Relaxed structures from a DFT study of one Ne atom in amorphous SnO2

They can include metastable forms, forms that only their symmetry keeps from distorting, and reference structures, such as a clean host or a free molecule. Many lattices were held, and may come from another functional. Learned potentials proposed many of the starting structures, and made any amorphous part.

A cell of the film with one added Ne (1 Ne, 70 O and 35 Sn atoms), relaxed in r2SCAN+rVV10:
106
Lattice="10.6012 -0.0528 0.2385 -0.0532 11.1189 -0.2633 0.2412 -0.2624 10.9249" pbc="T T T"
O 6.027 4.202 0.235
Sn 0.705 6.962 0.206
O 10.286 8.63 0.203
O 4.945 7.047 0.335
O 2.581 2.442 0.681
Sn 4.138 3.828 0.734
O 2.246 9.501 0.731
O 6.295 0.282 0.87
O 7.664 8.652 0.937
Sn 9.643 4.205 1.134
O 4.682 9.281 1.374
O 9.555 6.244 1.522
O 0.455 0.389 1.634
Sn 7.069 2.003 1.699
O 6.784 6.084 1.83
O 5.089 2.561 1.919
O 3.681 5.354 1.969
O 0.645 3.809 2.134
O 1.473 6.966 2.128
Sn 6.521 10.016 2.09
O 8.435 3.253 2.329
Sn 1.527 1.951 2.422
Sn 4.993 7.039 2.39
Sn 8.206 7.33 2.559
O 8.277 -0.038 2.726
Sn 3.184 9.877 2.662
O 3.108 0.758 3.031
Sn 1.93 5.144 3.051
O 6.536 8.342 3.208
O 2.81 3.252 3.347
O 9.611 8.589 3.261
Sn 9.993 10.623 3.259
O 1.3 9.731 3.408
O 3.495 8.019 3.453
O 6.529 1.61 3.634
O 5.087 10.457 3.629
Sn 4.47 2.165 3.815
O 0.358 1.264 3.982
O 0.198 5.894 4.002
Sn 0.654 7.902 4.015
O 5.102 6.284 4.22
O 7.979 6.268 4.252
Ne 10.322 3.403 4.781
O 5.54 3.619 4.907
O 2.664 5.447 4.93
O 9.98 10.429 5.335
Sn 7.111 2.316 5.43
O 8.1 4.019 5.427
Sn 6.426 5.368 5.368
Sn 3.71 7.211 5.477
O 4.748 1.304 5.642
Sn 9.318 5.761 5.648
Sn 5.558 10.393 5.619
O 1.865 8.02 5.664
O 1.902 2.561 5.781
O 7.428 0.368 5.867
Sn 0.9 0.869 5.926
O 10.027 7.635 6.012
O 4.388 8.928 6.236
O 2.236 10.737 6.203
O 7.076 9.1 6.508
Sn 1.984 4.364 6.557
O 5.161 6.344 6.717
O 7.686 6.149 6.861
Sn 8.674 10.354 6.868
O 10.581 4.974 6.954
O 6.53 2.803 7.335
O 3.876 4.046 7.307
Sn 0.733 7.817 7.415
Sn 4.648 2.186 7.498
O 2.439 6.223 7.465
O 10.212 0.704 7.722
O 5.083 0.04 7.759
Sn 6.562 7.601 7.823
Sn 2.934 10.644 8.052
O 9.57 9.008 8.158
O 2.992 1.603 8.308
O 1.167 3.568 8.312
O 8.946 3.061 8.498
O 7.829 0.36 8.627
Sn 3.994 5.64 8.684
O 1.802 9.046 8.655
O 4.771 7.557 8.81
Sn 10.155 4.671 8.971
O 6.043 5.116 8.977
O 10.632 6.618 9.169
Sn 7.052 3.26 9.321
O 7.86 7.041 9.394
O 6.79 9.246 9.351
Sn 9.461 1.238 9.54
O 5.443 1.94 9.553
Sn 6.082 -0.018 9.688
O 1.591 0.417 9.699
O 4.149 10.238 9.701
Sn 1.965 2.528 9.817
O 3.461 4.074 9.954
Sn 8.713 8.8 10.041
O 2.74 6.817 10.227
O 8.611 4.66 10.417
O 9.58 10.634 10.371
Sn 4.019 8.368 10.53
O 0.726 4.768 10.581
Sn 0.944 10.125 10.639
O 7.921 1.941 10.694
Sn 6.922 5.87 10.743
O 10.623 2.326 10.796

A cell of the film with one added Ne (1 Ne, 70 O and 35 Sn atoms), relaxed in r2SCAN+rVV10:
106
Lattice="10.6012 -0.0528 0.2385 -0.0532 11.1189 -0.2633 0.2412 -0.2624 10.9249" pbc="T T T"
Sn 0.706 6.968 0.227
O 10.297 8.645 0.232
O 6.03 4.154 0.263
O 4.956 7.021 0.358
O 2.265 9.503 0.735
O 6.334 0.293 0.832
Ne 3.775 0.638 0.77
O 2.452 2.665 0.757
Sn 4.099 3.921 0.754
O 7.658 8.646 0.94
Sn 9.646 4.204 1.159
O 4.684 9.285 1.379
O 9.538 6.252 1.522
Sn 6.961 2.105 1.615
O 0.471 0.403 1.67
O 4.99 2.571 1.905
O 6.776 6.078 1.86
O 3.66 5.41 2.005
Sn 6.531 10.044 2.084
O 1.447 6.977 2.162
O 8.379 3.261 2.289
O 0.541 3.827 2.273
Sn 4.995 7.08 2.414
Sn 1.456 2.002 2.506
Sn 8.198 7.334 2.575
Sn 3.162 9.892 2.681
O 8.284 -0.077 2.755
Sn 1.913 5.155 3.083
O 3.008 0.775 3.172
O 6.536 8.366 3.215
O 9.594 8.579 3.291
Sn 9.982 10.624 3.279
O 2.802 3.286 3.373
O 1.272 9.73 3.41
O 3.49 8.044 3.477
O 6.504 1.603 3.563
O 5.067 10.471 3.616
Sn 4.45 2.171 3.818
O 0.197 1.353 4.016
O 0.207 5.867 4.032
Sn 0.626 7.9 4.043
O 5.106 6.316 4.241
O 7.984 6.257 4.271
O 5.614 3.628 4.846
O 2.675 5.473 4.945
O 8.248 3.925 5.34
Sn 7.159 2.293 5.36
Sn 6.442 5.366 5.353
O 9.996 10.405 5.355
Sn 3.701 7.225 5.502
O 4.758 1.329 5.623
Sn 9.336 5.674 5.642
Sn 5.56 10.382 5.597
O 1.748 2.647 5.71
O 1.843 8.031 5.681
O 7.433 0.339 5.827
Sn 0.864 0.907 5.92
O 9.997 7.585 6.021
O 2.247 10.795 6.138
O 4.345 8.962 6.261
O 7.069 9.067 6.499
Sn 1.987 4.385 6.562
O 5.188 6.351 6.719
O 7.701 6.05 6.872
Sn 8.675 10.319 6.862
O 10.61 5.006 6.996
O 6.559 2.816 7.278
O 3.899 4.036 7.256
Sn 0.7 7.798 7.419
Sn 4.679 2.177 7.487
O 2.475 6.238 7.463
O 5.114 0.062 7.713
O 10.256 0.654 7.76
Sn 6.614 7.562 7.836
Sn 2.938 10.617 7.986
O 2.98 1.605 8.243
O 9.538 8.961 8.154
O 1.206 3.595 8.333
O 8.975 3.064 8.477
O 7.843 0.356 8.588
Sn 4.037 5.618 8.643
O 1.749 9.074 8.616
O 4.831 7.495 8.842
Sn 10.177 4.662 9.004
O 6.077 5.08 8.995
O 10.652 6.611 9.211
Sn 7.067 3.252 9.277
O 6.842 9.227 9.33
O 7.884 7.009 9.418
Sn 9.462 1.242 9.526
O 5.46 1.915 9.512
O 4.212 10.092 9.533
Sn 6.105 -0.052 9.632
O 1.754 0.411 9.789
Sn 1.989 2.513 9.81
O 3.512 4.069 9.908
Sn 8.737 8.783 10.059
O 2.734 6.816 10.236
O 9.621 10.633 10.34
O 8.619 4.631 10.43
Sn 4.031 8.332 10.534
O 7.911 1.94 10.642
O 0.744 4.761 10.63
Sn 0.958 10.14 10.663
O 10.632 2.321 10.771
Sn 6.939 5.84 10.772

A cell of the film with one added Ne (1 Ne, 70 O and 35 Sn atoms), relaxed in r2SCAN+rVV10:
106
Lattice="10.6012 -0.0528 0.2385 -0.0532 11.1189 -0.2633 0.2412 -0.2624 10.9249" pbc="T T T"
Sn 0.702 6.926 0.204
O 10.281 8.585 0.178
O 6.052 4.185 0.265
O 4.9 7.031 0.257
O 2.579 2.427 0.722
Sn 4.163 3.793 0.741
O 2.247 9.503 0.742
O 6.258 0.248 0.884
O 7.667 8.639 0.87
Sn 9.627 4.181 1.162
O 4.678 9.213 1.381
O 9.587 6.224 1.496
O 0.451 0.38 1.672
O 6.769 6.151 1.73
Sn 7.106 1.932 1.766
O 5.114 2.524 1.932
O 3.699 5.349 1.944
O 1.499 6.97 2.118
Sn 6.528 9.98 2.062
O 0.628 3.815 2.188
Sn 4.984 7.071 2.312
O 8.427 3.246 2.375
Sn 1.506 1.967 2.469
Sn 8.235 7.333 2.488
O 8.261 -0.029 2.699
Sn 3.19 9.89 2.659
Sn 1.965 5.139 3.042
O 3.087 0.763 3.086
O 6.589 8.336 3.201
O 9.637 8.59 3.247
O 2.841 3.259 3.343
Sn 9.973 10.642 3.28
O 1.314 9.767 3.431
O 3.491 8.028 3.453
O 5.103 10.451 3.625
O 6.54 1.611 3.691
Sn 4.491 2.17 3.827
O 0.252 1.355 4.003
O 0.278 5.887 4.007
O 8.088 6.038 4.008
Sn 0.718 7.916 4.005
O 5.112 6.302 4.136
O 5.586 3.639 4.907
O 2.698 5.428 4.929
Sn 6.456 5.412 5.234
O 10.018 10.424 5.34
Sn 3.742 7.177 5.439
Sn 7.154 2.371 5.465
O 8.16 4.054 5.526
Sn 9.348 5.782 5.56
Sn 5.612 10.453 5.606
O 4.749 1.32 5.658
O 1.86 2.564 5.723
O 1.947 8.05 5.683
O 7.5 0.455 5.878
Sn 0.91 0.858 5.915
O 10.116 7.617 5.987
O 4.69 8.77 6.231
O 2.291 10.76 6.214
O 7.584 6.609 6.412
Sn 1.944 4.344 6.533
O 7.137 9.268 6.479
O 5.092 6.205 6.693
O 10.532 4.923 6.932
Sn 8.726 10.417 6.891
O 3.817 3.983 7.3
O 6.545 2.772 7.388
Sn 0.776 7.768 7.425
Sn 4.656 2.17 7.53
O 2.363 6.161 7.493
Sn 6.386 7.757 7.639
O 5.066 0.017 7.758
O 10.272 0.674 7.756
Ne 8.069 4.97 7.863
O 9.615 9.004 8.132
Sn 2.886 10.671 8.103
O 1.166 3.503 8.3
O 3.004 1.598 8.376
O 8.998 2.938 8.609
Sn 3.993 5.586 8.638
O 7.849 0.359 8.676
O 1.821 9.023 8.663
O 4.691 7.537 8.752
Sn 10.193 4.607 8.995
O 5.966 5.005 8.988
O 10.574 6.583 9.156
O 7.75 7.03 9.238
O 6.749 9.226 9.295
Sn 7.073 3.162 9.407
Sn 9.506 1.18 9.606
O 5.442 1.895 9.602
Sn 6.078 -0.048 9.703
O 1.538 0.404 9.732
O 4.134 10.229 9.715
Sn 1.96 2.541 9.866
Sn 8.699 8.719 9.95
O 3.454 4.05 9.972
O 2.702 6.795 10.205
O 8.608 4.655 10.411
O 9.554 10.563 10.395
Sn 3.972 8.343 10.49
O 0.738 4.716 10.589
Sn 6.881 5.868 10.646
Sn 0.911 10.098 10.681
O 7.957 1.886 10.78
O 10.638 2.289 10.88

A cell of the film with one added Ne (1 Ne, 70 O and 35 Sn atoms), relaxed in r2SCAN+rVV10:
106
Lattice="10.6012 -0.0528 0.2385 -0.0532 11.1189 -0.2633 0.2412 -0.2624 10.9249" pbc="T T T"
Sn 0.696 6.974 0.227
O 10.282 8.639 0.213
O 6.023 4.172 0.28
O 4.936 7.05 0.354
O 2.523 2.517 0.713
Sn 4.093 3.89 0.749
O 2.242 9.513 0.747
O 6.287 0.324 0.872
O 7.651 8.681 0.949
Sn 9.628 4.221 1.153
O 4.677 9.304 1.385
O 9.53 6.265 1.525
Sn 6.954 2.126 1.637
O 0.442 0.4 1.661
O 4.979 2.561 1.908
O 6.772 6.102 1.857
O 3.652 5.394 1.996
Sn 6.516 10.07 2.107
O 0.571 3.821 2.209
O 1.444 6.977 2.16
O 8.376 3.285 2.305
Sn 4.984 7.085 2.406
Sn 1.478 1.98 2.452
Sn 8.192 7.368 2.57
Sn 3.168 9.899 2.676
O 8.272 -0.055 2.794
O 3.059 0.778 3.064
Sn 1.903 5.151 3.078
O 6.517 8.381 3.21
O 9.615 8.598 3.277
Sn 9.986 10.641 3.29
O 2.773 3.277 3.365
O 1.289 9.749 3.436
O 3.477 8.043 3.466
O 6.484 1.629 3.577
O 5.059 10.481 3.643
Sn 4.422 2.177 3.825
O 0.307 1.323 4.014
O 0.181 5.87 4.023
Sn 0.641 7.904 4.032
O 5.088 6.318 4.231
O 7.959 6.361 4.293
O 5.504 3.644 4.876
O 2.655 5.468 4.946
O 8.071 4.039 5.282
Sn 7.067 2.323 5.38
Sn 6.414 5.382 5.352
O 10 10.432 5.365
Sn 3.698 7.226 5.493
O 4.779 1.331 5.646
Sn 9.301 5.743 5.646
Sn 5.564 10.396 5.625
O 1.856 8.042 5.678
O 1.898 2.568 5.778
O 7.428 0.382 5.855
Sn 0.931 0.849 5.936
O 10.021 7.618 6.027
Ne 9.737 2.57 6.121
O 2.306 10.753 6.191
O 4.41 8.923 6.26
O 7.088 9.102 6.511
Sn 1.976 4.369 6.56
O 5.157 6.343 6.73
O 7.677 6.101 6.885
Sn 8.683 10.355 6.882
O 10.568 4.964 6.957
O 6.538 2.847 7.303
O 3.87 4.054 7.308
Sn 0.72 7.822 7.428
Sn 4.656 2.198 7.505
O 2.429 6.233 7.472
O 5.089 0.051 7.76
O 10.291 0.631 7.791
Sn 6.57 7.6 7.826
Sn 2.938 10.653 8.067
O 9.551 8.987 8.169
O 2.987 1.615 8.305
O 1.166 3.58 8.322
O 8.955 3.066 8.513
O 7.837 0.378 8.61
Sn 3.993 5.651 8.676
O 1.789 9.065 8.654
O 4.78 7.555 8.829
Sn 10.154 4.678 8.986
O 6.032 5.104 9.018
O 10.627 6.62 9.183
Sn 7.055 3.274 9.305
O 6.8 9.261 9.347
O 7.843 7.042 9.416
Sn 9.464 1.24 9.547
O 5.449 1.954 9.528
Sn 6.092 -0.006 9.685
O 4.162 10.239 9.703
O 1.638 0.424 9.75
Sn 1.958 2.53 9.823
O 3.454 4.092 9.946
Sn 8.708 8.802 10.056
O 2.728 6.835 10.243
O 8.596 4.66 10.423
O 9.582 10.639 10.377
Sn 4.017 8.377 10.543
O 0.721 4.776 10.609
O 7.9 1.944 10.664
Sn 0.935 10.138 10.665
O 10.613 2.336 10.803
Sn 6.915 5.866 10.772

A cell of the film with one added Ne (1 Ne, 70 O and 35 Sn atoms), relaxed in r2SCAN+rVV10:
106
Lattice="10.684 0.0784 0.0912 0.0793 10.8844 -0.5332 0.0901 -0.5462 10.9422" pbc="T T T"
O 0.226 1.681 0.078
O 7.989 8.513 0.152
Sn 3.503 9.863 0.185
O 9.471 3.827 0.417
Sn 7.371 6.709 0.409
O 1.601 10.45 0.396
Sn 4.946 5.128 0.55
O 2.053 3.099 0.83
O 3.86 0.973 1.06
Sn 0.133 6.743 1.168
O 6.855 0.106 1.272
O 8.955 6.033 1.425
Sn 8.709 9.869 1.442
O 3.353 5.929 1.453
O 7.395 2.963 1.659
Sn 5.701 1.808 1.836
O 4.548 3.53 1.788
O 1.722 7.967 1.771
O 6.237 5.932 1.913
O 4.34 9.083 1.855
Sn 1.103 1.455 1.966
O 0.522 5.079 2.295
O 9.978 8.474 2.289
Sn 2.462 4.402 2.46
Sn 9.148 4.182 2.557
O 7.139 8.31 2.6
O 10.239 0.195 2.706
Sn 3.4 7.481 2.802
Sn 0.851 9.464 3.019
O 10.365 2.629 3.087
Sn 6.009 9.791 3.207
O 2.054 0.231 3.384
O 2.335 2.722 3.446
O 5.057 0.738 3.456
O 7.848 -0.062 3.632
Sn 6.702 6.61 3.759
O 8.585 5.655 3.887
O 2.707 5.826 3.958
O 8.087 2.923 4.095
O 4.923 7.868 4.136
O 2.421 8.667 4.124
Sn 9.263 1.237 4.345
O 5.904 4.902 4.373
Sn 3.279 1.385 4.571
O 10.519 10.309 4.663
O 0.186 7.42 5.212
O 6.313 10.033 5.177
O 0.108 4.717 5.273
O 7.55 7.497 5.356
O 4.852 2.374 5.461
Sn 6.731 3.545 5.497
Sn 1.683 5.998 5.74
Sn 9.233 6.257 5.725
Sn 3.584 8.793 5.784
O 3.825 -0.058 5.963
O 1.837 1.736 6.072
O 9.866 2.016 6.129
Ne 4.645 5.933 6.104
O 7.325 1.731 6.361
O 2.507 4.171 6.486
Sn 10.616 9.259 6.471
O 1.921 9.752 6.521
Sn 0.59 3.33 6.645
O 8.182 4.722 6.553
Sn 5.551 0.859 6.707
O 2.727 7.288 6.736
O 8.816 10.225 6.678
Sn 7.137 8.905 6.764
O 5.043 8.556 7.141
O 9.149 7.639 7.23
O 5.73 3.915 7.381
O 0.661 5.693 7.596
Sn 2.191 0.705 7.739
Sn 8.912 1.335 7.834
O 4.142 1.634 8.048
Sn 3.827 3.767 7.976
O 6.377 6.549 7.96
O 6.319 -0.125 8.219
O 0.166 0.38 8.281
Sn 7.296 4.859 8.378
O 0.368 8.649 8.364
O 10.357 3.092 8.476
O 7.861 2.925 8.669
O 3.542 5.652 8.677
O 7.556 8.805 8.752
Sn 4.83 7.339 8.88
O 2.147 2.558 8.956
Sn 1.67 6.423 9.132
Sn 9.264 7.875 9.317
O 8.574 5.936 9.549
O 2.627 -0.006 9.611
Sn 0.624 10.264 9.584
Sn 6.795 10.407 9.639
O 8.397 0.736 9.797
O 2.994 7.857 9.777
O 5.158 9.187 9.884
O 4.247 3.512 10.002
Sn 0.602 3.055 10.233
Sn 3.658 1.643 10.38
O 0.197 7.188 10.353
O 6.831 4.286 10.506
O 1.242 4.94 10.543
O 9.639 9.648 10.514
O 5.859 1.413 10.627
Sn 7.844 2.501 10.626
O 5.479 6.434 10.641

A cell of the film with one added Ne (1 Ne, 70 O and 35 Sn atoms), relaxed in r2SCAN+rVV10:
106
Lattice="10.684 0.0784 0.0912 0.0793 10.8844 -0.5332 0.0901 -0.5462 10.9422" pbc="T T T"
O 5.378 6.992 -0.276
O 0.204 1.692 0.063
O 8.006 8.532 0.163
Sn 3.491 9.881 0.18
O 9.464 3.867 0.385
Sn 7.338 6.749 0.445
O 1.584 10.467 0.388
Sn 4.948 5.119 0.558
O 2.038 3.091 0.842
O 3.866 0.984 1.051
Sn 0.118 6.763 1.191
O 6.853 0.11 1.256
O 3.342 5.92 1.434
O 8.934 6.066 1.438
Sn 8.733 9.923 1.409
O 7.411 2.952 1.639
Sn 5.706 1.813 1.822
O 4.55 3.526 1.812
O 1.727 7.975 1.758
O 4.329 9.081 1.84
O 6.243 5.88 1.949
Sn 1.082 1.473 1.962
O 10.01 8.533 2.247
O 0.49 5.095 2.305
Sn 9.117 4.236 2.532
Sn 2.437 4.401 2.454
O 7.108 8.274 2.59
O 10.243 0.233 2.749
Sn 3.383 7.465 2.794
Sn 0.89 9.491 3.027
O 10.306 2.667 3.058
Sn 5.988 9.78 3.161
O 2.1 0.232 3.325
O 5.059 0.74 3.443
O 2.277 2.732 3.47
O 7.832 -0.017 3.591
Sn 6.643 6.599 3.807
O 8.55 5.676 3.912
O 2.673 5.813 3.925
O 8.005 3.001 4.08
O 4.922 7.891 4.103
O 2.44 8.667 4.123
Sn 9.191 1.33 4.301
Ne 8.829 8.874 4.354
Sn 3.281 1.38 4.544
O 5.733 5.015 4.565
O 10.722 10.366 4.733
O 6.314 10.012 5.144
O 0.109 4.714 5.328
O 0.22 7.4 5.256
O 4.833 2.366 5.452
Sn 6.663 3.59 5.518
O 7.41 7.353 5.49
Sn 3.684 8.735 5.745
Sn 1.718 5.986 5.763
Sn 9.225 6.237 5.763
O 3.813 -0.073 5.955
O 1.846 1.671 6.063
O 9.835 2.006 6.092
O 7.31 1.745 6.317
O 2.478 4.131 6.511
O 3.156 7.024 6.534
Sn 10.675 9.274 6.485
Sn 0.604 3.244 6.601
O 8.166 4.702 6.576
O 8.839 10.216 6.646
Sn 5.553 0.844 6.678
O 2.041 9.575 6.651
Sn 7.153 8.897 6.771
O 9.131 7.653 7.224
O 5.076 8.653 7.194
O 5.696 3.912 7.396
O 0.723 5.836 7.609
Sn 2.264 0.609 7.701
Sn 8.871 1.318 7.803
O 6.317 6.525 7.949
O 4.148 1.605 8.043
Sn 3.803 3.768 7.995
O 6.402 -0.071 8.191
O 0.217 0.345 8.213
O 10.366 3.083 8.44
Sn 7.269 4.865 8.394
O 0.34 8.656 8.38
O 7.851 2.926 8.652
O 3.529 5.633 8.75
O 7.551 8.805 8.761
Sn 4.808 7.347 8.865
O 2.159 2.539 8.966
Sn 1.677 6.402 9.216
Sn 9.263 7.876 9.317
O 2.631 -0.017 9.622
O 8.538 5.96 9.559
Sn 0.631 10.281 9.563
Sn 6.788 10.416 9.623
O 8.421 0.74 9.782
O 2.982 7.882 9.761
O 5.155 9.195 9.889
O 4.258 3.496 10.012
Sn 0.593 3.047 10.207
Sn 3.649 1.637 10.368
O 0.184 7.187 10.373
O 6.831 4.295 10.512
O 9.647 9.675 10.506
O 5.867 1.417 10.614
Sn 7.85 2.506 10.607
O 1.226 4.924 10.575

A cell of the film with one added Ne (1 Ne, 70 O and 35 Sn atoms), relaxed in r2SCAN+rVV10:
106
Lattice="10.684 0.0784 0.0912 0.0793 10.8844 -0.5332 0.0901 -0.5462 10.9422" pbc="T T T"
O 9.549 10.279 -0.379
O 5.577 6.929 -0.181
O 0.192 1.924 0.045
O 9.239 3.961 0.102
O 8.154 8.445 0.194
Sn 3.331 9.783 0.324
Sn 7.564 6.624 0.422
O 1.512 10.711 0.356
Sn 5.119 5.037 0.566
O 3.898 0.884 1.066
O 2.188 3.049 1.093
O 6.851 0.008 1.249
Sn 0.273 6.938 1.185
Sn 8.74 9.914 1.421
O 7.417 2.741 1.495
O 9.195 6.03 1.481
O 3.724 5.93 1.608
O 1.934 8.428 1.552
Ne 0.29 4.284 1.665
Sn 5.688 1.672 1.818
O 4.691 3.493 1.949
O 6.696 5.485 1.941
O 4.361 9.078 1.927
Sn 0.935 1.62 2.008
O 10.077 8.586 2.299
Sn 8.525 4.187 2.47
O 7.035 8.141 2.54
O 1.39 6.072 2.555
Sn 2.803 4.418 2.653
O 10.174 0.335 2.816
Sn 3.23 7.441 2.847
O 9.979 2.78 3.03
Sn 0.894 9.61 3.063
O 7.864 10.721 3.087
Sn 5.926 9.678 3.181
O 2.053 0.345 3.313
O 5.064 0.718 3.5
O 2.141 2.873 3.699
Sn 6.635 6.613 3.819
O 8.487 5.596 3.931
O 7.591 2.933 3.958
O 4.878 7.9 4.149
Sn 8.933 1.386 4.246
O 3.077 5.728 4.223
O 2.357 8.644 4.173
Sn 3.267 1.395 4.535
O 5.688 5.093 4.598
O 10.599 10.249 4.752
O 6.282 9.985 5.151
O 0.148 4.729 5.264
O 0.236 7.339 5.25
O 7.603 7.524 5.329
O 4.772 2.387 5.474
Sn 6.521 3.606 5.55
Sn 9.254 6.221 5.717
Sn 1.771 5.952 5.802
Sn 3.666 8.717 5.795
O 3.785 -0.096 5.933
O 1.812 1.597 6.032
O 9.774 1.983 5.953
O 7.279 1.683 6.203
Sn 0.609 3.176 6.404
O 8.116 4.706 6.498
Sn 10.647 9.169 6.451
O 2.458 4.098 6.601
O 1.991 9.597 6.643
O 8.826 10.153 6.629
Sn 5.512 0.811 6.661
O 3.06 7.091 6.707
Sn 7.152 8.884 6.755
O 9.143 7.594 7.235
O 5.1 8.607 7.217
O 5.67 3.892 7.431
O 0.721 5.897 7.617
Sn 2.233 0.611 7.708
Sn 8.853 1.246 7.69
O 6.338 6.49 7.943
O 4.093 1.597 8.009
Sn 3.783 3.707 8.087
O 6.371 -0.094 8.176
O 0.175 0.511 8.218
O 10.323 3.226 8.212
Sn 7.318 4.833 8.355
O 0.242 8.816 8.382
O 7.834 2.836 8.497
O 3.618 5.585 8.834
O 7.523 8.745 8.775
O 2.116 2.574 9.042
Sn 4.885 7.328 8.956
Sn 1.748 6.378 9.185
Sn 9.298 7.892 9.303
O 8.623 5.919 9.516
O 2.554 0.007 9.616
Sn 6.697 10.339 9.613
O 8.408 0.623 9.68
O 3.01 7.832 9.798
Sn 0.384 3.189 9.974
O 5.088 9.136 9.983
Sn 0.443 -0.427 10.095
O 4.252 3.411 10.125
O 0.261 7.237 10.323
Sn 7.761 2.357 10.437
O 6.857 4.202 10.374
Sn 3.458 1.623 10.518
O 5.85 1.343 10.601
O 1.24 4.913 10.564

A cell of the film with one added Ne (1 Ne, 70 O and 35 Sn atoms), relaxed in r2SCAN+rVV10:
106
Lattice="10.684 0.0784 0.0912 0.0793 10.8844 -0.5332 0.0901 -0.5462 10.9422" pbc="T T T"
O 5.572 6.925 -0.143
O 0.166 1.862 -0.019
O 9.245 3.955 0.188
O 8.156 8.493 0.205
Sn 3.319 9.803 0.312
O 1.47 10.71 0.396
Sn 7.614 6.679 0.536
Sn 5.161 5.051 0.588
O 2.14 3.122 0.993
Sn 0.385 6.933 0.987
O 3.864 0.886 1.094
O 6.871 0.003 1.211
Sn 8.789 10.03 1.318
O 7.452 2.647 1.527
O 9.346 6.101 1.473
O 1.943 8.461 1.51
Sn 5.703 1.614 1.823
O 4.68 3.42 1.829
O 6.898 5.279 1.848
O 1.972 5.984 1.772
O 4.345 9.079 1.924
Sn 0.897 1.744 1.96
O 10.14 8.67 2.151
O 4.423 5.917 2.253
Sn 8.73 4.112 2.395
O 6.856 7.875 2.469
Sn 2.928 4.408 2.641
O 10.531 3.375 2.742
O 9.992 0.602 2.794
Sn 3.233 7.457 2.792
Sn 0.892 9.67 2.96
O 7.834 10.439 3.077
Sn 5.928 9.527 3.204
O 1.954 0.435 3.323
Ne 0.125 5.98 3.335
O 5.097 0.63 3.492
O 2.373 2.889 3.703
Sn 6.48 6.369 3.732
O 8.382 5.451 3.926
O 7.928 2.74 4.004
O 2.248 8.646 4.111
O 2.725 5.82 4.175
O 4.77 7.899 4.22
Sn 3.32 1.358 4.532
O 5.617 4.818 4.537
Sn 8.854 0.969 4.578
O 10.417 10.291 4.601
O 6.315 9.917 5.159
O 7.419 7.385 5.258
O 10.72 4.773 5.433
O 10.774 7.469 5.367
O 4.885 2.287 5.467
Sn 6.667 3.471 5.51
Sn 9.117 6.205 5.684
Sn 1.608 5.961 5.826
Sn 3.565 8.697 5.783
O 3.799 -0.136 5.916
O 1.855 1.642 6.042
O 9.825 1.933 6.054
O 7.358 1.541 6.205
Sn 10.593 9.244 6.398
Sn 0.59 3.18 6.491
O 8.1 4.652 6.524
O 1.909 9.702 6.515
O 8.792 10.18 6.614
Sn 5.528 0.737 6.664
O 2.413 4.152 6.657
O 2.772 7.19 6.797
Sn 7.091 8.752 6.757
O 8.952 7.582 7.199
O 5.009 8.524 7.199
O 5.694 3.863 7.388
O 0.543 5.865 7.6
Sn 2.252 0.661 7.727
Sn 8.936 1.267 7.808
O 6.324 6.487 7.942
O 4.13 1.596 8.009
Sn 3.814 3.724 8.072
O 6.306 -0.197 8.175
O 0.188 0.445 8.223
O 10.329 3.121 8.322
O 0.223 8.762 8.282
Sn 7.286 4.82 8.375
O 7.819 2.815 8.508
O 3.617 5.629 8.762
O 7.473 8.724 8.793
O 2.142 2.535 9.033
Sn 1.743 6.471 8.992
Sn 4.894 7.328 8.993
Sn 9.26 7.872 9.264
Sn 0.595 10.383 9.533
O 2.591 -0.026 9.616
O 8.579 5.928 9.566
Sn 6.676 10.342 9.595
O 8.344 0.633 9.709
O 3.005 7.843 9.791
O 5.082 9.137 10.007
Sn 0.44 3.165 10.085
O 4.202 3.502 10.139
O 0.309 7.342 10.216
O 6.818 4.178 10.322
O 1.138 4.986 10.347
O 9.643 9.739 10.446
Sn 3.516 1.647 10.521
Sn 7.743 2.38 10.475
O 5.792 1.339 10.593
